DFT results

| Crystal | Symmetry | Theory | Remark | Result |
|---|---|---|---|---|
| tetragonal Al₂RhZr | P4/mmm, #123 | PET-MAD-S 1.6 (machine-learned potential) | - | Hill shear modulus 41.76 GPa; Young's modulus E in the Hill approximation 114.3 GPa; elastic stiffness coefficient c11 174.8 GPa; elastic stiffness coefficient c12 157.4 GPa; elastic stiffness coefficient c13 105.2 GPa; elastic stiffness coefficient c33 218.6 GPa |
| trigonal Cu₂MoTi₃ | P3̄m1, #164 | PET-OMat-S (machine-learned potential) | - | Hill shear modulus 34.62 GPa; Young's modulus E in the Hill approximation 95.84 GPa; elastic stiffness coefficient c11 204.2 GPa; elastic stiffness coefficient c12 122.1 GPa; elastic stiffness coefficient c13 93.49 GPa; elastic stiffness coefficient c33 217.6 GPa |
| monoclinic HgSn₃Pb₂Te₆ | Cm, #8 | SevenNet-l3i5 (machine-learned potential) | - | Hill shear modulus 16.55 GPa; Young's modulus E in the Hill approximation 42.95 GPa; Poisson's ratio ν_H in the Hill approximation 0.298; polycrystalline P-wave velocity 2.820 km s⁻¹; polycrystalline shear wave velocity 1.514 km s⁻¹; θ_D from elastic constants 156.4 K |
| monoclinic Zn₃Hg₃Se₃STe₂ | Cm, #8 | GGA-PBEsol | - | Hill shear modulus 18.72 GPa; Young's modulus E in the Hill approximation 50.23 GPa; highest Gamma-point phonon wavenumber of the calculated cell 286.9 cm-1; ΔE_mix vs. Cm Hg₃Zn₃Se₄Te₂ and Cm Hg₃Zn₃S₄Te₂ -3.524 meV per atom; Poisson's ratio ν_H in the Hill approximation 0.342; polycrystalline P-wave velocity 3.373 km s⁻¹ |
| hexagonal ZnPd₂Zr | P6₃/mmc, #194 | PET-OMAD-S (machine-learned potential) | - | Hill shear modulus 41.89 GPa; Young's modulus E in the Hill approximation 114.5 GPa; elastic stiffness coefficient c11 206.7 GPa; elastic stiffness coefficient c12 120.0 GPa; elastic stiffness coefficient c13 98.78 GPa; elastic stiffness coefficient c33 240.6 GPa |
| monoclinic SnIn₄O₈ | C2/m, #12 | MACE-MPA-0 (machine-learned potential) | - | Hill shear modulus 42.19 GPa; Young's modulus E in the Hill approximation 110.7 GPa; Poisson's ratio ν_H in the Hill approximation 0.312; polycrystalline P-wave velocity 5.070 km s⁻¹; polycrystalline shear wave velocity 2.652 km s⁻¹; θ_D from elastic constants 357.9 K |
| ZrNbAs | P4/nmm | PET-OMAD-S (machine-learned potential) | doubtful: the cell is unstable against strain in DFT | Hill shear modulus 39.61 GPa; Young's modulus E in the Hill approximation 109.1 GPa; elastic stiffness coefficient c11 182.0 GPa; elastic stiffness coefficient c12 175.7 GPa; elastic stiffness coefficient c13 82.41 GPa; elastic stiffness coefficient c33 283.9 GPa |
| orthorhombic Li₂KF₃ | Immm, #71 | SevenNet-l3i5 (machine-learned potential) | - | Hill shear modulus 23.51 GPa; Young's modulus E in the Hill approximation 59.80 GPa; Poisson's ratio ν_H in the Hill approximation 0.272; polycrystalline P-wave velocity 5.497 km s⁻¹; polycrystalline shear wave velocity 3.076 km s⁻¹; θ_D from elastic constants 442.2 K |
| orthorhombic Al₃CuRu₂ | Amm2, #38 | PET-OMat-S (machine-learned potential) | doubtful: it relaxed to a cell whose proportions differ from the given one's by over 8% | Hill shear modulus 56.08 GPa; Young's modulus E in the Hill approximation 150.2 GPa; Poisson's ratio ν_H in the Hill approximation 0.339; polycrystalline P-wave velocity 5.760 km s⁻¹; polycrystalline shear wave velocity 2.843 km s⁻¹; θ_D from elastic constants 395.9 K |
| monoclinic Mo₅Nb₃ | C2, #5 | PET-OMAD-S (machine-learned potential) | - | Hill shear modulus 73.35 GPa; Young's modulus E in the Hill approximation 197.8 GPa; Poisson's ratio ν_H in the Hill approximation 0.349; polycrystalline P-wave velocity 5.674 km s⁻¹; polycrystalline shear wave velocity 2.735 km s⁻¹; θ_D from elastic constants 362.9 K |
| cubic magnesium hexafluorostannate (MgSnF₆) | Fm3̄m, #225 | DFT-LDA | - | Hill shear modulus 41.29 GPa; Young's modulus E in the Hill approximation 107.2 GPa; elastic stiffness coefficient c11 220.6 GPa; elastic stiffness coefficient c12 22.15 GPa; elastic stiffness coefficient c44 20.79 GPa |
| tetragonal GaNiTi₂ | P4/mmm, #123 | MACE-MPA-0 (machine-learned potential) | - | Hill shear modulus 49.03 GPa; Young's modulus E in the Hill approximation 130.7 GPa; elastic stiffness coefficient c11 171.5 GPa; elastic stiffness coefficient c12 94.35 GPa; elastic stiffness coefficient c13 117.2 GPa; elastic stiffness coefficient c33 179.5 GPa |
| triclinic GaSnCsF₆ | P1, #1 | HSE | - | Hill shear modulus 9.38 GPa; Young's modulus E in the Hill approximation 23.79 GPa; Poisson's ratio ν_H in the Hill approximation 0.269; polycrystalline P-wave velocity 2.666 km s⁻¹; polycrystalline shear wave velocity 1.499 km s⁻¹; θ_D from elastic constants 185.3 K |
| monoclinic AlGa₃P₂Bi₂ | C2, #5 | PET-MAD-S 1.6 (machine-learned potential) | - | Hill shear modulus 34.82 GPa; Young's modulus E in the Hill approximation 86.96 GPa; highest Gamma-point phonon wavenumber of the calculated cell 404.0 cm-1; ΔE_mix vs. I4̄2d Al₂PBi and I4̄2d Ga₂PBi 1.233 meV per atom; Poisson's ratio ν_H in the Hill approximation 0.248; polycrystalline P-wave velocity 4.220 km s⁻¹ |
| orthorhombic AgYSrSe₃ | Cmcm, #63 | PET-OMAD-S (machine-learned potential) | - | Hill shear modulus 13.60 GPa; Young's modulus E in the Hill approximation 37.23 GPa; Poisson's ratio ν_H in the Hill approximation 0.369; polycrystalline P-wave velocity 3.338 km s⁻¹; polycrystalline shear wave velocity 1.523 km s⁻¹; θ_D from elastic constants 175.7 K |
| orthorhombic ZnHgCd₂Te₄ | Amm2, #38 | Stillinger-Weber (force field) | - | Hill shear modulus 18.91 GPa; Young's modulus E in the Hill approximation 49.81 GPa; Poisson's ratio ν_H in the Hill approximation 0.317; polycrystalline P-wave velocity 3.320 km s⁻¹; polycrystalline shear wave velocity 1.718 km s⁻¹; θ_D from elastic constants 179.5 K |
| rhombohedral CoScH₆ | R3̄m, #166 | GAM | - | Hill shear modulus 35.06 GPa; Young's modulus E in the Hill approximation 90.96 GPa; elastic stiffness coefficient c11 162.8 GPa; elastic stiffness coefficient c12 46.23 GPa; elastic stiffness coefficient c13 36.58 GPa |
| Hf2CuPdAl2 | C2/m | SevenNet-0 (machine-learned potential) | - | Hill shear modulus 31.29 GPa; Young's modulus E in the Hill approximation 87.12 GPa; Poisson's ratio ν_H in the Hill approximation 0.392; polycrystalline P-wave velocity 4.268 km s⁻¹; polycrystalline shear wave velocity 1.797 km s⁻¹; θ_D from elastic constants 237.2 K |
| tetragonal Mn₂YSiP | I4mm, #107 | MACE-MPA-0 (machine-learned potential) | - | Hill shear modulus 75.11 GPa; Young's modulus E in the Hill approximation 187.1 GPa; elastic stiffness coefficient c11 217.8 GPa; elastic stiffness coefficient c12 83.52 GPa; elastic stiffness coefficient c13 81.78 GPa; elastic stiffness coefficient c33 178.2 GPa |
| Sr5Ca3N4Se | Cm | GGA-PBEsol | - | Hill shear modulus 17.34 GPa; Young's modulus E in the Hill approximation 46.03 GPa; highest Gamma-point phonon wavenumber of the calculated cell 445.8 cm-1; Poisson's ratio ν_H in the Hill approximation 0.327; polycrystalline P-wave velocity 4.353 km s⁻¹; polycrystalline shear wave velocity 2.206 km s⁻¹ |
| tetragonal Pd₂LaMgGe | I4̄m2, #119 | MACE-MPA-0 (machine-learned potential) | - | Hill shear modulus 14.21 GPa; Young's modulus E in the Hill approximation 40.10 GPa; elastic stiffness coefficient c11 86.69 GPa; elastic stiffness coefficient c12 63.70 GPa; elastic stiffness coefficient c13 72.83 GPa; elastic stiffness coefficient c33 90.13 GPa |
| monoclinic Sn₅SSe₄ | C2/m, #12 | PET-MAD-S 1.6 (machine-learned potential) | - | Hill shear modulus 25.89 GPa; Young's modulus E in the Hill approximation 66.43 GPa; Poisson's ratio ν_H in the Hill approximation 0.283; polycrystalline P-wave velocity 3.834 km s⁻¹; polycrystalline shear wave velocity 2.109 km s⁻¹; θ_D from elastic constants 233.7 K |
| tetragonal Al₃NiMn₂ | P4/mmm, #123 | HSE | doubtful | Hill shear modulus 76.21 GPa; Young's modulus E in the Hill approximation 179.9 GPa; elastic stiffness coefficient c11 210.7 GPa; elastic stiffness coefficient c12 34.30 GPa; elastic stiffness coefficient c13 60.33 GPa; elastic stiffness coefficient c33 125.6 GPa |
| monoclinic Sr₆As₃P | Cm, #8 | PET-MAD-S 1.6 (machine-learned potential) | doubtful: it relaxed to a cell whose proportions differ from the given one's by over 8% | Hill shear modulus 11.36 GPa; Young's modulus E in the Hill approximation 29.35 GPa; highest Gamma-point phonon wavenumber of the calculated cell 228.5 cm-1; ΔE_mix vs. P3̄m1 Sr₃P₂ and P3̄m1 Sr₃As₂ 1.745 meV per atom; Poisson's ratio ν_H in the Hill approximation 0.291; polycrystalline P-wave velocity 3.133 km s⁻¹ |
| Mg2LuNbO6 | R3 | GGA-PBEsol | - | Hill shear modulus 78.30 GPa; Young's modulus E in the Hill approximation 200.3 GPa; elastic stiffness coefficient c11 274.1 GPa; elastic stiffness coefficient c12 118.3 GPa; elastic stiffness coefficient c13 88.40 GPa |
| Y2PdZnAl4 | Amm2 | PET-OMat-S (machine-learned potential) | - | Hill shear modulus 47.47 GPa; Young's modulus E in the Hill approximation 119.9 GPa; Poisson's ratio ν_H in the Hill approximation 0.263; polycrystalline P-wave velocity 5.447 km s⁻¹; polycrystalline shear wave velocity 3.089 km s⁻¹; θ_D from elastic constants 382.6 K |
| monoclinic Hg₄S₂SeTe | Cm, #8 | GGA-PBEsol | - | Hill shear modulus 13.28 GPa; Young's modulus E in the Hill approximation 36.50 GPa; Poisson's ratio ν_H in the Hill approximation 0.374; polycrystalline P-wave velocity 2.899 km s⁻¹; polycrystalline shear wave velocity 1.300 km s⁻¹; θ_D from elastic constants 143.2 K |
| monoclinic GaIn₃Te₁₀ | Cm, #8 | rVV10 | - | Hill shear modulus 9.98 GPa; Young's modulus E in the Hill approximation 25.91 GPa; highest Gamma-point phonon wavenumber of the calculated cell 212.7 cm-1; ΔE_mix vs. Cc In₂Te₅ and Cc Ga₂Te₅ 2.618 meV per atom; Poisson's ratio ν_H in the Hill approximation 0.299 |
| tetragonal Ir₂WTiY | I4̄m2, #119 | PET-OMat-S (machine-learned potential) | - | Hill shear modulus 53.31 GPa; Young's modulus E in the Hill approximation 144.5 GPa; elastic stiffness coefficient c11 243.9 GPa; elastic stiffness coefficient c12 121.2 GPa; elastic stiffness coefficient c13 130.5 GPa; elastic stiffness coefficient c33 242.0 GPa |
| BaScAuTe3 | Cmcm | GGA-PBEsol | - | Hill shear modulus 20.03 GPa; Young's modulus E in the Hill approximation 52.14 GPa; Poisson's ratio ν_H in the Hill approximation 0.302; polycrystalline P-wave velocity 3.119 km s⁻¹; polycrystalline shear wave velocity 1.662 km s⁻¹ |
| orthorhombic Sr₂ZnAsBi | Cmc2₁, #36 | PET-OMat-S (machine-learned potential) | - | Hill shear modulus 22.55 GPa; Young's modulus E in the Hill approximation 55.11 GPa; Poisson's ratio ν_H in the Hill approximation 0.222; polycrystalline P-wave velocity 3.392 km s⁻¹; polycrystalline shear wave velocity 2.028 km s⁻¹; θ_D from elastic constants 211.0 K |
| tetragonal NbSbP₂O₁₀ | P4mm, #99 | GGA-PBEsol | - | Hill shear modulus 78.08 GPa; Young's modulus E in the Hill approximation 199.8 GPa; highest Gamma-point phonon wavenumber of the calculated cell 1148 cm-1; Poisson's ratio ν_H in the Hill approximation 0.279; polycrystalline P-wave velocity 7.597 km s⁻¹; polycrystalline shear wave velocity 4.204 km s⁻¹ |